Calculated properties

AgMnLa2As2O2 [P-4m2, No. 115], neutral arsenic vacancy, As-rich | r²SCAN | E_form: 1.5 eV
In4AsP3 [Amm2, No. 38], neutral phosphorus vacancy, site 4d at 0 0.25 0.62, P-rich | r2SCAN+rVV10 | E_form: 2.9 eV
dizinc stannate [Cmmm, No. 65], neutral zinc vacancy, Zn-rich | r²SCAN (remark: Another defect let the crystal relax to a form that is 15 meV per atom lower, so the crystal is unstable at 0 K, and these numbers are for the undistorted form) | E_form: 5.0 eV
AgIn3P2Se2 [P-4m2], neutral Se vacancy, Se-rich | r2SCAN+rVV10 | E_form: 2.2 eV
AsS2 [P21, No. 4], neutral arsenic vacancy, site 2a at 0.41 0.29 0.47, As-rich | r2SCAN+rVV10 | E_form: 1.4 eV
perovskite zinc metagermanate [Pnma, No. 62], neutral oxygen vacancy, site 8d at 0.19 0.56 0.68, O-rich | r²SCAN | E_form: 4.6 eV
WFeBa2O6 [R-3m, No. 166], neutral oxygen vacancy, site 18h at 0.16 0.84 0.46, O-rich | r2SCAN+U | E_form: 5.3 eV
In2BaAs2 [P2/m, No. 10], neutral arsenic vacancy, site 2n at 0.23 0.5 0.03, As-rich | r2SCAN+rVV10 | E_form: 2.7 eV
yttrium digermanate [P43212, No. 96], neutral germanium vacancy, Ge-rich | r²SCAN | E_form: 9.3 eV
titanite-type CaGe2O5 [C2/c], neutral Ge vacancy, site 4e at 0 0.69 0.25, Ge-rich | r²SCAN | E_form: 9.5 eV
Sn7Ti3O20 [Cmmm, No. 65], neutral titanium vacancy, site 4l at 0 0.5 0.3, Ti-rich | r²SCAN | E_form: 16.3 eV
TiZrN2 [P4/mmm, No. 123], neutral nitrogen vacancy, site 1b at 0 0 0.5, N-rich | r²SCAN | E_form: 3.0 eV
calcium metagermanate perovskite [Pnma, No. 62], neutral calcium vacancy, Ca-rich | r²SCAN | E_form: 10.3 eV
Cd7HgTe8 [F-43m, No. 216], neutral mercury vacancy, Hg-rich | r2SCAN+rVV10 | E_form: 1.9 eV
LaNiO2 [P4/mmm], neutral La vacancy, La-rich | r2SCAN+U | E_form: 5.0 eV
SnZn2GeAs4 [I-4, No. 82], neutral tin vacancy, Sn-rich | r²SCAN (remark: ends as As on Sn's site beside a vacancy of As) | E_form: 2.1 eV
monoclinic AlGaO3 [C2/m, No. 12], neutral oxygen vacancy, site 4i at 0.5 0 0.24, O-rich | r²SCAN | E_form: 4.4 eV
InScO3 [R-3, No. 148], neutral scandium vacancy, Sc-rich | r²SCAN | E_form: 14.1 eV
WGd6O12 [R-3, No. 148], neutral tungsten vacancy, W-rich | r²SCAN | E_form: 15.7 eV
C4H8N2O3 [P21/c, No. 14], neutral carbon vacancy, site 4e at 0.26 0.66 0.47, C-rich | r2SCAN+rVV10 | E_form: 0.1 eV
Co2AgS4 [Fd-3m, No. 227], neutral cobalt vacancy, Co-rich | r²SCAN (remark: ends as S on Co's site beside a vacancy of S) | E_form: 3.6 eV
stannite CdCu2GeTe4, neutral tellurium vacancy, Te-rich | r2SCAN+rVV10 | E_form: 2.0 eV
ZrNi2Sb [P63/mmc, No. 194], neutral zirconium vacancy, Zr-rich | r²SCAN | E_form: 3.8 eV
LaCuSb2 [P4/nmm], neutral La vacancy, La-rich | r2SCAN+rVV10 | E_form: 5.0 eV